DFT-r2SCAN gives TcZrO4 (P2/c, #13) a net magnetization of 0.0 μ_B/atom. DFT-r2SCAN gives BeZn4O5 (I-4, #82) a net magnetization of 0.0 μ_B/atom. r2SCAN+rVV10 gives RhSe2 (Fd-3m) a net magnetization of 0.0 μ_B/atom. DFT-r2SCAN gives AlScSiO5 (Pnnm, #58) a net magnetization of 0.0 μ_B/atom. DFT-r2SCAN gives AlGe3N5 (P6_3/m, #176) a net magnetization of 0.0 μ_B/atom. r2SCAN+rVV10 gives AlSCl7 (Pc, #7) a net magnetization of 0.0 μ_B/atom. r2SCAN+U predicts that AlFe3Ni2O8 (Imma, #74) has a net magnetization of 0.0 μ_B/atom. In the lab, NiFe1.50Al0.50O4 (alloy, Fd-3m) shows a saturation moment per atom of 0.0629 μB (annealed, extrapolated to 0 K). r2SCAN+U+rVV10 gives Pb4Fe3InO16B4 (P-1, #2) a net magnetization of 0.2 μ_B/atom. DFT-r2SCAN gives Ti2ZrSi (I4_1/amd, #141) a net magnetization of 0.0 μ_B/atom. r2SCAN+rVV10 predicts that MgB4O7 (Ama2, #40) has a net magnetization of 0.0 μ_B/atom. r2SCAN+rVV10 gives PtSb2S4 (I4cm, #108) a net magnetization of 0.0 μ_B/atom. DFT-r2SCAN gives Li3PO4 (P-43n, #218) a net magnetization of 0.0 μ_B/atom. r2SCAN+U+rVV10 gives Zn9CuO10 (Cm, #8) a net magnetization of 0.0 μ_B/atom. DFT-r2SCAN predicts that SnCuTi2 (Cmcm, #63) has a net magnetization of 0.0 μ_B/atom. r2SCAN+rVV10 predicts that Ga2HgS2 (P-3m1, #164) has a net magnetization of 0.0 μ_B/atom. DFT-r2SCAN predicts that Zr2VSi (P42/n) has a net magnetization of 0.0 μ_B/atom.